{"compound": "Sr2FeIr4Ge3", "space_group": "P-4m2", "system": "+1.5% axial strain in the [110] direction", "method": "PET-OMat-S (machine-learned potential)", "cell volume per atom [Å³ per atom]": 19.0}
{"compound": "In5AlP3Sb3", "space_group": "Amm2", "method": "LDA", "average DOS within approximately ±0.4 eV of the Fermi level [states/eV per atom]": 0.382}
{"compound": "InBi", "space_group": "P4/nmm", "system": "+2% uniaxial strain along [110]", "method": "PBEsol", "energy relative to the unstrained structure [meV/atom]": 1.817, "uniaxial stress (tension positive) [GPa]": 0.915}
{"compound": "Fe3Cu", "space_group": "Cmcm", "method": "PBEsol", "polycrystalline shear modulus in the Voigt-Reuss-Hill approximation [GPa]": 48.32, "VRH Young's modulus [GPa]": 132.8, "highest Gamma-point phonon wavenumber of the calculated cell [cm^-1]": 309.0, "VRH Poisson's ratio": 0.374, "longitudinal sound velocity v_l (polycrystalline) [km s⁻¹]": 5.310, "isotropic aggregate V_S [km s⁻¹]": 2.378}